crystal, case, method, remark, result
the gas-phase reaction GaBr3 → GaBr2 + Br, -, ωB97M(2)//PBE0-D3(BJ), not checked against measurements, bond dissociation enthalpy at 298 K 342.6 kJ/mol
gas-phase reaction AlHMe2 → AlMe2 + H, -, CCSD(T)//PBE0-D3(BJ), not checked against measurements, bond dissociation enthalpy at 298 K 357.2 kJ/mol
gas-phase reaction GaF2Cl → GaFCl + F, -, PBE0-D3(BJ), not checked against measurements, bond dissociation enthalpy at 298 K 486.5 kJ/mol; reaction entropy at 298 K and 1 bar 143 J/(mol K)
gas-phase reaction CoBr3 → CoBr2 + Br, -, CCSD(T)//PBE0-D3(BJ), a large T1 diagnostic, bond dissociation enthalpy at 298 K 139.4 kJ/mol
gas-phase reaction GaMe2Et → GaMeEt + Me, -, ωB97M-V//PBE0-D3(BJ), not checked against measurements, bond dissociation enthalpy at 298 K 316.7 kJ/mol; reaction Gibbs free energy at 298 K and 1 bar 272 kJ/mol; reaction Gibbs free energy at 500 K and 1 bar 240 kJ/mol; reaction Gibbs free energy at 700 K and 1 bar 208 kJ/mol
gas-phase reaction Cr(CO)5(PEt3) → Cr(CO)4(PEt3) + CO, -, r2SCAN-D4//PBE0-D3(BJ), this method missed its lab check, bond dissociation enthalpy at 298 K 196.8 kJ/mol
gas-phase reaction MoPhF5 → MoF5 + Ph, -, ωB97M-V//PBE0-D3(BJ), not checked against measurements, bond dissociation enthalpy at 298 K 131.2 kJ/mol; reaction Gibbs free energy at 298 K and 1 bar 74 kJ/mol; reaction Gibbs free energy at 500 K and 1 bar 35 kJ/mol; reaction Gibbs free energy at 700 K and 1 bar -3 kJ/mol
gas-phase reaction SnCl(OH)3 → SnCl(OH)2 + OH, -, PBE0-D3(BJ), not checked against measurements, bond dissociation enthalpy at 298 K 347.4 kJ/mol; reaction entropy at 298 K and 1 bar 145 J/(mol K)
gas-phase reaction SnFCl3 → SnFCl2 + Cl, -, r2SCAN-D4//PBE0-D3(BJ), -, bond dissociation enthalpy at 298 K 341.9 kJ/mol
the gas-phase reaction Cu(hfac)2(NH3) → Cu(hfac)2 + NH3, hfac: hexafluoroacetylacetonato, r2SCAN-D4//PBE0-D3(BJ), this method missed its lab check, bond dissociation enthalpy at 298 K 57.3 kJ/mol
gas-phase reaction ZnH(NHtBu) → ZnH + NHtBu, -, ωB97M-V//PBE0-D3(BJ), not checked against measurements, bond dissociation enthalpy at 298 K 329.5 kJ/mol; reaction Gibbs free energy at 298 K and 1 bar 283 kJ/mol; reaction Gibbs free energy at 500 K and 1 bar 250 kJ/mol; reaction Gibbs free energy at 700 K and 1 bar 217 kJ/mol
gas-phase reaction SnH3I → SnH3 + I, -, r2SCAN-D4//PBE0-D3(BJ), -, bond dissociation enthalpy at 298 K 263.2 kJ/mol
gas-phase reaction TaMe5 → TaMe4 + Me, -, CCSD(T)//PBE0-D3(BJ), -, bond dissociation enthalpy at 298 K 238.0 kJ/mol
gas-phase reaction Ca(allyl)2 → Ca(allyl) + allyl, -, PBE0-D3(BJ), not checked against measurements, bond dissociation enthalpy at 298 K 241.0 kJ/mol; reaction entropy at 298 K and 1 bar 169 J/(mol K)
gas-phase reaction SeH(SiMe3) → SeH + SiMe3, -, ωB97M(2)//PBE0-D3(BJ), -, bond dissociation enthalpy at 298 K 351.3 kJ/mol
gas-phase reaction WCl2 → WCl + Cl, -, PBE0-D3(BJ), a ground state's spin is unsure, bond dissociation enthalpy at 298 K 435.4 kJ/mol; reaction entropy at 298 K and 1 bar 112 J/(mol K)